## Mg4Zn3Ga (space group P4/mmm)
rev-vdW-DF2 results
calculated energy band gap: 0.00 eV

## MgLuAlO4 (space group Imma)
MACE-MPA-0 (machine-learned potential) results
bulk modulus K: 152 GPa